Computed values

When orthorhombic LiCu5Si2 (#25) is calculated with derived from the RPA on formation and cohesion (on PBEsol's orbitals), the formation energy per Li atom by the RPA is -0.89 eV. When hexagonal Li2NiSi3 (#194) is calculated with derived from the RPA on formation and cohesion (on PBEsol's orbitals), the formation energy per Li atom by the RPA is -0.85 eV. When Li8Ga3 (R-3m) is calculated with derived from the RPA on formation and cohesion (on PBEsol's orbitals), the formation energy per Li atom by the RPA is -0.32 eV. When Li4Ni3GaGe2 (R3m) is calculated with derived from the RPA on formation and cohesion (on PBEsol's orbitals), the formation energy per Li atom by the RPA is -0.90 eV. We ran derived from the RPA on formation and cohesion (on PBEsol's orbitals) on rhombohedral Li7GaSi2 (#166) and found that its formation energy per Li atom by the RPA is -0.41 eV. We ran derived from the RPA on formation and cohesion (on PBEsol's orbitals) on orthorhombic LiCu3Si (#63) and found that its formation energy per Li atom by the RPA is -0.73 eV. When monoclinic Li6GaSi (#8) is calculated with derived from the RPA on formation and cohesion (on PBEsol's orbitals), the formation energy per Li atom by the RPA is -0.32 eV. We ran derived from the RPA on formation and cohesion (on PBEsol's orbitals) on tetragonal Li2NiCu3Ge2 (#129) and found that its formation energy per Li atom by the RPA is -0.93 eV. When tetragonal LiB3 (#127) is calculated with derived from the RPA on formation and cohesion (on PBEsol's orbitals), the formation energy per Li atom by the RPA is -0.99 eV. We ran derived from the RPA on formation and cohesion (on PBEsol's orbitals) on tetragonal LiPd2Cu (#123) and found that its formation energy per Li atom by the RPA is -1.20 eV. When tetragonal Li3NiCu5Ge3 (#129) is calculated with derived from the RPA on formation and cohesion (on PBEsol's orbitals), the formation energy per Li atom by the RPA is -0.88 eV.